First-principles data

Task: estimate the DFT-PBE result for Rh2O3 (R-3c) (-0.8% biaxial strain in the (0001) plane).
Answer: atomic volume 10.8 Å^3/atom

Task: estimate the DFT-PBE result for In$_{4}$GaPAs$_{4}$ (I4mm) ((001) in-plane biaxial strain of +2.25%, no out-of-plane cell relaxation).
Answer: density of electronic states g(E) within roughly 0.2 eV on either side of the Fermi level 0.610 states/eV per atom, E(ε) − E(0) 10.11 meV/atom and average in-plane stress (tensile positive) 2.965 GPa